Computed values

Compound & Theory & Shortest adsorbate-to-substrate O–Ru bond distance [Å] & Shortest adsorbate-to-substrate C–Ru bond distance [Å] & Longest O–C bond in the adsorbed species [Å] & Length of the O–H bond in the adsorbed state [Å] \\
\hline
COOH adsorbed on Al/Ru-terminated RuAl(110) & rev-vdW-DF2 & 2.12 & 2.02 & 1.35 & 0.98 \\